{"compound": "PrFe3CoSi4", "space_group": "I4/mmm", "method": "DFT-r2SCAN", "V/N [Å3/atom]": 13}
{"compound": "orthorhombic Cs2AgTaS4", "space_group": "Fddd", "method": "r2SCAN+rVV10", "formation energy [eV atom⁻¹]": -1.3}
{"compound": "orthorhombic Pt2CrO6", "space_group": "Pmn21", "method": "r2SCAN+U", "formation energy [eV atom⁻¹]": -1.1}
{"compound": "YGaTe2", "space_group": "R-3m", "method": "r2SCAN+D4", "V/N [Å3/atom]": 31}
{"compound": "tetragonal GdPdN", "space_group": "P4/nmm", "method": "DFT-PBE", "V/N [Å3/atom]": 16}
{"compound": "inverse perovskite Nd3PbN", "method": "DFT-PBE", "remark": "4f moments left out", "total magnetic moment per atom [μ_B/atom]": 0.0}
{"compound": "orthorhombic Hg3Zn2Te5", "space_group": "Imm2", "method": "r2SCAN+rVV10", "formation energy [eV atom⁻¹]": -0.3}
{"compound": "orthorhombic MnWN2", "space_group": "Pbcm", "method": "DFT-HSE06", "calculated band gap Eg [eV]": 1.3}
{"compound": "orthorhombic Cs4RaU3O12", "space_group": "Fmm2", "method": "DFT-r2SCAN", "formation energy [eV atom⁻¹]": -3.0}
{"compound": "orthorhombic Ba3HgSn2", "space_group": "Pmn21", "method": "r2SCAN+rVV10", "total magnetic moment per atom [μ_B/atom]": 0.0}
{"compound": "Cr2N", "space_group": "P-31m", "experimental value": "Young's modulus 313.8 GPa (hexagonal)", "method": "DFT-r2SCAN", "shear elastic modulus [GPa]": 121.2, "Young modulus [GPa]": 289}
{"compound": "orthorhombic NbO2I", "space_group": "Pnma", "method": "DFT-PBE", "total magnetic moment per atom [μ_B/atom]": 0.0}
{"compound": "BaCaBi", "space_group": "P63/mmc", "method": "DFT-r2SCAN", "V/N [Å3/atom]": 36}
{"compound": "monoclinic Lu2HgF8", "space_group": "C2/m", "method": "DFT-r2SCAN", "V/N [Å3/atom]": 12}
{"compound": "triclinic CuMnF5", "space_group": "P-1", "method": "r2SCAN+U", "theoretical density [g/cm³]": 3.99, "formation energy with respect to competing phases [meV/atom]": 42}
{"compound": "BeTiN2", "space_group": "Pnma", "method": "r2SCANh", "calculated band gap Eg [eV]": 2.3}
{"compound": "monoclinic YBS3", "space_group": "P21/c", "method": "DFT-r2SCAN", "total magnetic moment per atom [μ_B/atom]": 0.0}
{"compound": "cubic Th2FeSb2", "space_group": "Pn-3m", "method": "DFT-r2SCAN", "total magnetic moment per atom [μ_B/atom]": 0.0}
{"compound": "trigonal Ba3Fe2TeO9", "space_group": "P-3m1", "system": "element: Fe", "method": "PET-OMat, harmonic, on a structure that the potential relaxed and DFT didn't", "rms displacement of Fe along one axis at 298 K from a machine-learned potential [Å]": 0.079}
{"compound": "monoclinic Cs3Co2Fe2O8", "space_group": "C2", "method": "r2SCAN+U", "formation energy [eV atom⁻¹]": -1.5}
{"compound": "tetragonal RbKTe", "space_group": "P4/nmm", "method": "HSE06 under pressure (with r2SCAN+rVV10's cells and pressures)", "HSE06 volume deformation potential of the minimum direct band gap [eV]": -2.16}
{"compound": "tetragonal Ti5Nb7Cu2", "space_group": "P4mm", "method": "DFT-r2SCAN", "remark": "the magnetic order is undecided", "total magnetic moment per atom [μ_B/atom]": 0.2}
{"compound": "NaOs2O6", "space_group": "P21/m", "method": "DFT-r2SCAN", "V/N [Å3/atom]": 12}
{"compound": "C15b LaMgNi4", "method": "DFT-r2SCAN", "theoretical density [g/cm³]": 7.45, "formation energy with respect to competing phases [meV/atom]": -11, "cohesive energy (E_coh) [eV atom⁻¹]": 4.28, "total DOS at the Fermi energy [per eV per atom]": 0.63}
{"compound": "tetragonal Zr3Fe4Ge4", "space_group": "I4/mmm", "method": "DFT-r2SCAN", "remark": "the magnetic order is undecided", "total magnetic moment per atom [μ_B/atom]": 1.0}
{"compound": "tetragonal ScV2Si2", "space_group": "I4/mmm", "method": "DFT-PBE", "formation energy [eV atom⁻¹]": -0.6}
{"compound": "rhombohedral Na8Li2O5", "space_group": "R-3m", "method": "the RPA on the volume (on PBEsol's orbitals)", "RPA equilibrium volume [Å3/atom]": 12.91}
{"compound": "tetragonal LiAl(BH4)4", "space_group": "P-4", "method": "r2SCAN+rVV10", "formation energy [eV atom⁻¹]": -0.2}
{"compound": "rhombohedral MgVS2", "space_group": "R-3m", "method": "DFT-r2SCAN", "formation energy [eV atom⁻¹]": -1.4}
{"compound": "trigonal NiPdBi2", "space_group": "P-3m1", "method": "DFT-r2SCAN", "shear elastic modulus [GPa]": 31, "Young modulus [GPa]": 86}
{"compound": "PbFCl-type CaBrF", "space_group": "P4/nmm", "method": "r2SCAN+rVV10", "calculated band gap Eg [eV]": 5.7}
{"compound": "ScPd2Al", "space_group": "P63/mmc", "method": "DFT-r2SCAN", "theoretical density [g/cm³]": 6.96, "formation energy with respect to competing phases [meV/atom]": 41, "cohesive energy (E_coh) [eV atom⁻¹]": 4.88, "total DOS at the Fermi energy [per eV per atom]": 0.68}